DFT results

GAM run on HfAs2O6F2 (space group P-3m1, #164) (remark: doubtful: it includes the strain energy of another functional's geometry) finished: ΔHf = -1.95 eV atom⁻¹
optB88-vdW run on SrCaY2Au4Zn4 (space group C2/m, #12) (remark: doubtful: it includes the strain energy of another functional's geometry) finished: ΔHf = -0.70 eV atom⁻¹
GGA-PBEsol run on Ag2HgGeTeSSe2 (space group P1, #1) finished: ΔHf = -0.15 eV atom⁻¹
LDA+SOC run on Sr2GeSiN4 (space group I-4, #82) (remark: doubtful: it includes the strain energy of another functional's geometry) finished: ΔHf = -1.17 eV atom⁻¹